{"formula": "Ca-substituted polar orthorhombic HfO2 with Ca on 6.25% of cation sites and 3.12% of the O sites vacant to compensate it", "case": "-2% biaxially strained (111) film, disorder represented by a single Hf30Ca2O62 SQS, concerted polarization flip via Pbcm as the oxygens pass between cations from one side of their plane to the other", "xc": "r2SCAN+rVV10", "mean travel of the anions relative to the cations [Å]": 0.670, "effective charge of an anion over its travel [e]": -2.00}
{"formula": "the reaction AlH(CH3)2* → AlH(CH3)* + CH3* on Al/Ni-terminated NiAl(110) precovered with 2.4 dmap per nm²", "case": "1.64 nm² cell, dmap: 1-dimethylamino-2-propoxide", "xc": "r2SCAN+rVV10//rev-vdW-DF2", "remark": "this method puts whole depositions too far uphill; the layer rearranges into a higher form than its reference, and a lower one may exist; an adsorbed state may be short-lived; the layer rearranges into a lower form than its reference; the layer has a lower arrangement that the search missed", "reaction energy (each species adsorbed separately) [eV]": -0.37}
{"formula": "amorphous indium gallium zinc oxide with an atomic ratio of In:Ga:Zn = 3:1:1", "case": "O atom (neighbours Zn at 1.89 Å (which has 4 O), In at 2.09 Å (5 O), In at 2.12 Å (5 O); 2.6 Å from the defect) at interstitial H (charge -1; as H on metal; nearest metals In at 1.9 Å, In at 2.0 Å, Zn at 2.7 Å, Ga at 2.9 Å and In at 3.4 Å)", "xc": "r2SCAN meta-GGA", "remark": "not checked against measurements; a learned potential made the glass; usually not the lowest form at this charge; without the cell's charged background, about 0.2 eV higher per unit of positive charge; with the core hole its sign may differ", "initial-state O 1s binding-energy shift (relative to its element's mean in the defect-free film) [eV]": -1.06, "initial-state O 1s binding-energy shift (relative to the same atom without the defect) [eV]": -0.36}
{"formula": "copper (Cu)", "sg": "Fm-3m", "case": "sheared along [001] on (110), cell otherwise free to relax", "xc": "r2SCAN meta-GGA", "remark": "past the first instability in r2SCAN", "strain energy (at 17.5% shear strain) [meV/atom]": 91.7}
{"formula": "amorphous indium-zinc oxide (2:1 In:Zn)", "case": "O atom (bonded to 2 In and 2 Zn at 1.98 to 2.19 Å), defect-free quenched configuration #8", "xc": "HSE06 on r2SCAN geometries", "remark": "such values missed their lab check; a learned potential made the glass", "quadrupole coupling C_Q of ¹⁷O [MHz]": -2.43}
{"formula": "distorted form of the adsorbate-free c-TaN(100) surface", "case": "F atom (bonded to Ta of the surface) of reacted CF (split into C (on N and Ta) and F (on Ta)), adsorbed at a surface density of 0.65 × 10¹⁴ per cm²", "xc": "RPBE ΔSCF on r2SCAN+rVV10 geometries", "remark": "not checked against measurements; the thin slab distorts; the surface is metastable, as it has a lower form; the slab is probably too thin, so it may be 0.4 eV off; other products may be lower", "core-level F 1s binding-energy shift (relative to F bonded to H in gaseous HF, after adding the adsorbate-free surface's work function) [eV]": -6.87}
{"formula": "gaseous SiH2(OEt)", "case": "name: ethoxodihydridosilicon", "xc": "G0W0@ωB97X-D3(BJ)//ωB97X-D3(BJ)", "remark": "not checked against measurements", "binding energy of occupied level 1 (counted from the highest, with levels of like energy grouped) [eV]": 8.2, "binding energy of occupied level 2 (counted from the highest, with levels of like energy grouped) [eV]": 11.2, "binding energy of occupied level 3 (counted from the highest, with levels of like energy grouped) [eV]": 11.6, "binding energy of occupied level 4 (counted from the highest, with levels of like energy grouped) [eV]": 12.0, "binding energy of occupied level 5 (counted from the highest, with levels of like energy grouped) [eV]": 12.6, "binding energy of occupied level 6 (counted from the highest, with levels of like energy grouped) [eV]": 13.8}
{"formula": "W on Hf's site near the interface of amorphous HfO2 on monolayer WSe2", "case": "5.9 Å into the amorphous HfO2 from interface 1, at a site bonded to 7 O, Fermi level at the VBM of monolayer WSe2, against bcc W and hcp Hf", "xc": "r2SCAN+rVV10", "remark": "one site in one model; not checked against measurements", "formation energy (charge +2) [eV]": 5.99, "formation energy (charge +1) [eV]": 6.16, "formation energy (charge 0) [eV]": 6.57}
{"formula": "low-cristobalite SiO2(101) (single-silanol coverage: 4.9 nm⁻²)", "case": "band of the O-H stretch of OH bonded to Si and Zr (one mode per cell) at the reacting site before the step Zr-O-H* + Hf(NMe2)4 → Zr-O-Hf(NMe2)3* + HNMe2 (earlier: ZrCl4 binds at O-H and loses Cl as HCl, then H2O replaces the grafted group's Cl with OH, releasing HCl (three times)), lateral cell size 1.6 nm²", "xc": "rev-vdW-DF2", "remark": "such values missed their lab check in r2SCAN+rVV10", "harmonic wavenumber [cm-1]": 3581}
{"formula": "aqueous cleavage of the Si-H bond of Si(OH)-H on an edge of a ten-atom cage cut from silicon and capped with H, as on a (100) face (a cluster model of silicon) by acid hydrolysis with H3O⁺", "case": "3 extra explicit H2O, [etchant] = 1 M, direct route, no adduct", "xc": "LC-ωPBE-D3(BJ)/SMD//B3LYP-D4", "remark": "this method missed its lab check; probably too high, as the hydronium must stay beside the bond", "Gibbs energy barrier at 25 °C (largest rise from the reactants or any minimum reached first) [kJ/mol]": 115.4, "log10 of the Eyring rate per bond in s⁻¹ (25 °C, 1 mol/L of etchant)": -7.4}
{"formula": "Nd-substituted polar orthorhombic HfO2 with Nd on 6.25% of cation sites and 1.56% of the O sites vacant to compensate it", "case": "(111) layer under equibiaxial strain of +2%, one Hf30Nd2O63 special quasi-random cell, domain-wall-free switching with interchange of spacer and polar sublayers", "xc": "r2SCAN+rVV10", "remark": "this method missed its lab check; another path to the same state is lower; real films switch at far lower fields", "intrinsic coercive field from the path's steepest slope (forward) [MV/cm]": 11.8, "intrinsic coercive field from the path's steepest slope (backward) [MV/cm]": 12.0}
{"formula": "β-Si3N4(0001) with 6.0 NH2 and 6.0 NH per nm²", "case": "band of the antisymmetric N-H stretch of weakly hydrogen-bonded NH2 bonded to Si (4 modes per cell) at the reacting site before the step Ru(chd)(CO)3 → Ru(chd)(CO)2* + CO (chd = 1,3-cyclohexadiene), 1.5 nm² cell", "xc": "GGA-PBEsol", "mean length of the stretching bonds [Å]": 1.023}
{"formula": "free-standing (-111) slab of monoclinic (P21/c) ZrO2 with 6 cation layers", "case": "no surface passivation, Zn incorporated mid-film on Zr sites, 1 per 44 Å² cell along with 1 oxygen vacancy", "xc": "r2SCAN+rVV10", "remark": "not checked against measurements", "mean effective coordination number of Zn": 4.5, "mean bond length of Zn [Å]": 2.073, "mean Bader charge of Zn [e]": 1.36, "shortest distance from Zn to O vacancy [Å]": 2.27, "mean change in the bond vectors far from the dopants [Å]": 0.05}
{"formula": "gaseous Hf(OiPr)2", "case": "name: diisopropoxohafnium", "xc": "binary-encounter-Bethe (BEB) theory on G0W0 levels//ωB97X-D3(BJ)", "remark": "not checked against measurements", "electron-impact ionization rate coefficient (Maxwellian electrons, kT = 2 eV) [m³/s]": 2.4e-15, "electron-impact ionization rate coefficient (Maxwellian electrons, kT = 3 eV) [m³/s]": 1.1e-14, "electron-impact ionization rate coefficient (Maxwellian electrons, kT = 5 eV) [m³/s]": 5e-14, "electron-impact ionization rate coefficient (Maxwellian electrons, kT = 10 eV) [m³/s]": 2.1e-13}
{"formula": "amorphous indium-zinc oxide (1:2 In:Zn)", "case": "O atom (neighbours Zn at 1.97 Å (which has 4 O), Zn at 2.05 Å (4 O), Zn at 2.07 Å (5 O), In at 2.10 Å (6 O)), pristine structure from quench run 5, 1 eV line broadening, absolute energy scale set by the measured peak of ZnO", "xc": "r2SCAN with half a core hole", "remark": "not checked against measurements; a learned potential made the glass", "peak cross-section of the O K-edge absorption (1st of 3 peaks) [Mb]": 1.13, "peak cross-section of the O K-edge absorption (2nd of 3 peaks) [Mb]": 0.91, "peak cross-section of the O K-edge absorption (3rd of 3 peaks) [Mb]": 0.43}
{"formula": "p(2×1)-O/W(110) (0.5 ML, threefold hollow)", "case": "surface W atom (bonded to 2 O and 10 W, and to N of the adsorbate; 1.1 Å below the adsorbate-free surface's top heavy atom) beside the adsorbed product of the step N2H4 → NHNH2* + H* (N2H4 dissociates at a bond to H), adsorbed at a surface density of 0.88 × 10¹⁴ per cm²", "xc": "r2SCAN on r2SCAN+rVV10 geometries", "remark": "the product may have lower forms", "Bader charge of W (ground state) [e]": 0.86, "Bader charge of W (with the core hole, counting its charge) [e]": 0.31}
{"formula": "free-standing (001) slab of monoclinic (P21/c) HfO2 with 6 cation layers", "case": "bare 2×1 supercell of 53 Å² with 1 Ti substituting for Hf, dopants in the surface cation layer", "xc": "LDA on r2SCAN+rVV10 geometries", "remark": "the same calculation in r2SCAN+rVV10 missed its lab check; includes a lasting rearrangement of the host", "segregation energy from the film's middle (negative if favorable) [eV per Ti]": -1.003}
{"formula": "heavily Te-doped Si3Ge (P-4m2) with 1.04% substitution on the Si sublattice (3.8×10²⁰ cm⁻³)", "case": "chemically ordered alloy, neutral supercell dopants, site coordinated by 2 Si + 2 Ge, host r2SCAN lattice constants, mm2 site symmetry", "xc": "r2SCAN meta-GGA", "remark": "not checked against measurements; another form is close in energy, and other methods may prefer it", "change from spin-orbit coupling in the Fermi level's depth in the band (undoped host with as many electrons in rigid bands) [eV]": 0.000}
{"formula": "Ir(111) (clean)", "case": "band of the antisymmetric deformation of CH3 bonded to Si (6 modes per cell) at the reacting site before the step Cl* + SiMe3* → SiMe3Cl (earlier: SiMe3Cl dissociates at its bond to Cl), lateral cell size 1.0 nm²", "xc": "rev-vdW-DF2", "remark": "such values missed their lab check in r2SCAN+rVV10", "harmonic wavenumber (intensity-weighted mean) [cm-1]": 1389}
{"formula": "TaCl5 on the Si-terminated (10-12) surface of TaSi2 precovered with 6.5 I/nm²", "case": "simulation cell of 1.53 nm² in the surface plane", "xc": "r2SCAN+rVV10//rev-vdW-DF2", "remark": "the same calculation in rev-vdW-DF2 missed its lab check on clean surfaces; the surface itself rearranges; an adsorbed state may be short-lived; the search may have missed a lower arrangement of the layer", "adsorption energy (negative if bound) [eV]": -0.59}
{"formula": "amorphous indium gallium zinc oxide with an atomic ratio of In:Ga:Zn = 3:2:1", "case": "O atom (bonded to 3 In and 1 Ga at 1.92 to 2.43 Å), defect-free quenched configuration #7", "xc": "r2SCAN meta-GGA", "remark": "such values missed their lab check; a learned potential made the glass", "quadrupole coupling C_Q of ¹⁷O [MHz]": -3.05, "field-gradient asymmetry η": 0.67}
{"formula": "reaction NiCp(NO)* + O* → Ni(NO)* + cyclo[CH(O)CHCHCHCH]* on Ni(111)", "xc": "harmonic transition-state theory on optB88-vdW//rev-vdW-DF2", "remark": "the same calculation in rev-vdW-DF2 missed its lab check on barriers; the barrier may be too low, as DFT didn't follow the whole path; only an estimate, as no saddle converged", "log10 of the forward rate constant in s⁻¹ (200 °C, per site at unit coverages)": -9.0, "log10 of the forward rate constant in s⁻¹ (300 °C, per site at unit coverages)": -5.2, "log10 of the forward rate constant in s⁻¹ (400 °C, per site at unit coverages)": -2.4}
{"formula": "4H-SiC(0001), with one OH on each top Si atom", "case": "ordered monolayer of the silanetriol C4H12O3Si (O-H* + R-Si(OH)3 → O-Si(OH)2R* + H2O, R = butyl), 3.49 molecules per nm², 2 per cell", "xc": "optB88-vdW on rev-vdW-DF2 geometries", "remark": "this kind of calculation missed its lab check; on the hexagonally stacked one of this polytype's two terraces; such changes were mostly too negative; the silanes aren't cross-linked; the uncoated slab has two close forms, which differ in work function", "change in work function on coating (the step in the vacuum level, with no band bending) [eV]": -0.10}
{"formula": "H interstitial in the interfacial region of amorphous SiO2 on the (-201) surface of β-Ga2O3", "case": "0.1 Å into the β-Ga2O3 from interface 2, bonded to 1 O at charge +1, bonded to 1 Ga at charge -1", "xc": "HSE06 hybrid DFT", "remark": "one site in one model; the H stays a proton, with its electrons on the stack's own atoms; its depth differs with its charge; this method missed its lab check", "effective correlation energy U (charge 0) [eV]": -2.56}